At the optB86b-vdW level, rhenium trichloride (space group R-3m) shows an E_f of -0.86 eV per atom. When ReCl3 (R-3m) is measured, the formation enthalpy is -263.8 kJ/mol (298 K).

At the rVV10 level, magnesium chromite (space group Cmcm) shows an E_f of -2.33 eV per atom. Measurements on MgCr2O4 (picrochromite, Fd-3m) find a formation enthalpy of -1783.6 kJ/mol (298.15 K).